Computed values

Compound, Symmetry, System, Method, Volume [Å³/atom]
Sc6Co3AsP2, "C2, No. 5", at 7.5 GPa, PBEsol, 15.4
Ga4Bi3N, "Pm-3m, No. 221", -, LAK, 25.2
La2Sc4P2S, Cm, -, PBEsol, 22.1
Hg2MgZn3S6, "Pm, No. 6", -, PBEsol, 21.8